Calculated properties

1. a-SiO2 (4.1 OH/nm²), tricarbonyl(trimethylenemethane)ruthenium adsorbed on a full inhibitor layer of HCOOH (bound by HCOOH + OH* → CHO2* + H2O; 4.1 per nm²), 1.45 nm² supercell: transition-state theory on r²SCAN+rVV10 (remark: not checked against measurements; one patch of a glass that a learned potential made; the slab has a lower form; with estimated vibrations) log10 of the rate constant for non-dissociative desorption in s⁻¹ at 150 °C 12.5